{"compound": "clean adatom-covered Si(111)-(2×2) surface", "system": "reaction SiH2Cl2(g) → SiH2Cl* + Cl* (dissociative adsorption; SiH2Cl goes to the Si rest atom and Cl to the Si adatom) at an adatom and the nearest rest atom (bare Si and bare Si), slab model with a 1.54 nm² lateral cell", "method": "transition-state theory on HSE06-D3(BJ)//r2SCAN+rVV10", "remark": "r2SCAN+rVV10 missed its lab check on barriers", "base-10 logarithm of the per-site rate (s⁻¹, per free site) of barrier crossing from the gas at 1 Torr and 400 °C": 2.7, "base-10 logarithm of the per-site rate (s⁻¹, per free site) of barrier crossing from the gas at 1 Torr and 600 °C": 2.5, "base-10 logarithm of the per-site rate (s⁻¹, per free site) of barrier crossing from the gas at 1 Torr and 800 °C": 2.4, "base-10 logarithm of the per-site rate (s⁻¹, per free site) of barrier crossing from the gas at 1 Torr and 1000 °C": 2.3, "log10 k_ads→TS (k in s⁻¹) at 400 °C": 9.7, "log10 k_ads→TS (k in s⁻¹) at 600 °C": 10.1}
{"compound": "bare Ru(0001) vs. amorphous Si3N4 (4.3 nm⁻² NH2, 4.3 nm⁻² NH)", "system": "initial uptake of bis(ethylcyclopentadienyl)ruthenium after the inhibitor 2,2,6,6-tetramethyl-3,5-heptanedione (enol) (100 Pa; a full layer wherever it stays), under 10 Pa of precursor", "method": "transition-state theory on rev-vdW-DF2//r2SCAN+rVV10 (no better than guessing on published processes)", "remark": "this method missed its lab check on sticking probabilities; first steps on ideal surfaces, not a film's selectivity; one patch of a glass that a learned potential made; the slab has a lower form; this approach missed its lab check on selectivity; uptake on Ru(0001) is rough; uptake on Si3N4 is rough", "log10 of the relative uptake rate on Ru(0001) versus Si3N4 at 150 °C": 6.2, "log10 of the relative uptake rate on Ru(0001) versus Si3N4 at 250 °C": 4.7, "log10 of the relative uptake rate on Ru(0001) versus Si3N4 at 350 °C": 3.9}
{"compound": "gaseous Sc(OH)3⁺", "system": "doublet, cation of: trihydroxoscandium", "method": "ωB97X-D3(BJ)", "shortest Sc–O bond length (central atom to ligand) [Å]": 1.800, "longest Sc–O distance from the central atom to a ligand [Å]": 1.942, "smallest angle subtended at scandium by two bonded oxygen atoms [deg]": 71, "max. bond angle O-Sc-O [deg]": 125}
{"compound": "a free-standing (001) film of 8 cation layers cut from monoclinic (P21/c) ZrO2", "system": "with 2 × (O replaced by 2 F) on each face per 27 Å² cell", "method": "r2SCAN+rVV10", "remark": "the same calculation in HSE06 missed its lab check; the k-mesh can miss a band edge", "ionization energy (IE) from the bulk VBM to the mean vacuum level of the two faces [eV]": 9.34}
{"compound": "β-Ga2O3", "space_group": "C2/m, monoclinic", "system": "C_O, O site with Ga coordination number 3 and average bond distance 1.87 Å, supercell moment 1 μB for charge +5, 0 μB for charge +4", "method": "HISS", "remark": "it has rearranged away from the named sites; the same atoms are lower as another defect; an unsure charge correction", "mass-weighted structural difference ΔQ = (Σ mi ΔR_i²)^½ between charge states +5 and +4 [amu^½ Å]": 10.41, "max. atomic displacement, +5/+4 [Å]": 1.09}
{"compound": "OH-terminated amorphous SiO2 (4.1 OH nm⁻²)", "system": "Si atom (bonded to 2 Cl, and to O of the surface) of intact adsorbed SiCl2, coverage = 0.69/nm2", "method": "r2SCAN ΔSCF on r2SCAN+rVV10 geometries", "remark": "its lab check passed, but had no case like this; one small patch, and a learned potential made the glass; the surface is metastable, as it has a lower form; at best metastable, as a reacted form is lower", "Si 2p3/2 binding energy (referenced to the vacuum level of the adsorbate-free surface, calibrated to one measured line) [eV]": 107.84, "Si 2p3/2 CLS relative to the substrate component [eV]": -1.02, "ΔBE_initial(Si 2p3/2) vs. substrate peak [eV]": -0.89, "screening component of the substrate-referenced silicon 2p3/2 binding-energy shift [eV]": -0.13}
{"compound": "the gas-phase dissociative ionization e⁻ + ZnMe(nPr) → ZnMe⁺ + nPr + 2 e⁻", "method": "r2SCAN-D4//ωB97X-D3(BJ)", "remark": "not checked against measurements", "minimum energy thermochemically required for the reaction at 0 K [eV]": 10.13}
{"compound": "Gd-doped wurtzite GaN with Gd on 33.3% of cation sites", "system": "σ = 0, Ga32Gd16N48 SQS (one configuration), homogeneous P reversal, wurtzite → h-BN-like → inverted wurtzite", "method": "r2SCAN", "½ΔP on switching, c-axis component [μC cm⁻²]": 107.2}
{"compound": "silicon-rich hydrogenated amorphous silicon nitride (SiN:H) with 13% H (modelled as Si52N56H16)", "system": "reaction Si-H + HF → Si-F + H2 of one molecule with one Si-H bond, at one 1.48 Å bond picked as typical, with the attacked Si bonded to 1 H and 3 N, and the leaving H to 1 Si", "method": "r2SCAN+rVV10", "remark": "not checked against measurements; the glass is a bond-switching model", "energy of the pre-reaction complex relative to the gas-phase molecule and the bare glass [eV]": -0.47}
{"compound": "reduced-density amorphous InGaZnO4 (ρ = 5.53 g cm⁻³)", "system": "Ga atom (bonded to 4 O; 3.75 Å from the defect) at interstitial H (charge -1; as H on metal; nearest metals Zn at 1.8 Å, In at 1.9 Å, Ga at 2.6 Å, Zn at 2.7 Å and Ga at 3.4 Å)", "method": "r2SCAN", "remark": "not checked against measurements; a learned potential made the glass; usually not the lowest form at this charge; without the cell's charged background, about 0.2 eV higher per unit of positive charge; with the core hole its sign may differ", "initial-state Ga 1s binding energy relative to the average for gallium in the defect-free film [eV]": -0.11, "change in the atom's initial-state Ga 1s binding energy on introducing the defect [eV]": 0.03}
{"compound": "polar orthorhombic (Pca21) Hf0.5Zr0.5O2 with Ga on 6.25% of the cation sites and compensating vacancies on 1.56% of the O sites", "system": "clamped to the polar phase's (001) plane at -3% biaxial strain, in its own lowest orientation, one quasi-random Hf15Zr15Ga2O63 cell", "method": "PBEsol", "remark": "not checked against measurements", "shortest pseudocubic lattice parameter [Å]": 4.872, "intermediate edge length of the pseudocubic cell [Å]": 5.078, "longest pseudocubic lattice parameter [Å]": 5.294}
{"compound": "rutile SnO2", "space_group": "P42/mnm", "system": "Sb on Sn's site next to Zn on Sn's site, charge -1", "method": "r2SCAN", "net Bader charge of one tin atom located 4.7 Å from the centre of the defect [e]": 2.58, "net Bader charge of one tin atom located 4.8 Å from the centre of the defect [e]": 2.57}